Calculated properties

alpha-molybdenum disilicide, (0 0 1) face, 3.9 Å film by DFT-PBEsol => surface energy 2.6 J/m²
tetragonal tungsten disilicide (I4/mmm, no. 139), (1 1 0) face, 11.4 Å film by MACE-MPA-0 (machine-learned potential) => surface energy 2.0 J/m²
TiAl<sub>4</sub> (C2/m, no. 12), (1 0 0) face, 10.9 Å film by DFT-PBEsol (remark: doubtful: it includes the strain energy of another functional's geometry) => surface energy 1.5 J/m²
rh-indium oxide, (0001) face, 9.6 Å film by DFT (LDA) => surface energy 1.4 J/m²
strontium zirconate (Pnma, no. 62), (1 0 0) face, 11.6 Å film by DFT-PBEsol => surface energy 1.2 J/m²
molybdenum, (1 1 0) face, 15.4 Å film by DFT (LDA) => surface energy 3.3 J/m² [observed: Mo (Im-3m): mean surface energy 2.6 J/m²]
K<sub>2</sub>Pb<sub>2</sub>Si<sub>2</sub>O<sub>7</sub> (P-3, no. 147), (10-10) face, 9.9 Å film by DFT-PBEsol (remark: doubtful: it includes the strain energy of another functional's geometry) => surface energy 0.5 J/m²
Ta<sub>2</sub>VC<sub>3</sub> (C2/c, no. 15), (0 1 0) face, 9.3 Å film by r2SCAN+rVV10 (remark: doubtful: it includes the strain energy of another functional's geometry) => surface energy 3.5 J/m²